tetragonal Ta4N5 (space group I4/m, #87), H diffusing interstitially; r2SCAN+rVV10 on rescaled r2SCAN geometries (remark: not checked against measurements); E_m along [001] (no ZPE) 2.04 eV; diffusion barrier along [001] with r2SCAN zero-point correction 1.99 eV
V2N (space group P-31m), C migration by the interstitial mechanism, on the way C takes a site of N and pushes that atom out; DFT (r2SCAN) (remark: not checked against measurements; the lowest interstitial has a host atom off its site, which may take a high barrier to reach; in the undisturbed crystal it would dissolve less, bind to vacancies more strongly and perhaps move faster); E_m along [001] (no ZPE) 2.60 eV; migration energy E_m along [001] including zero-point energy 2.59 eV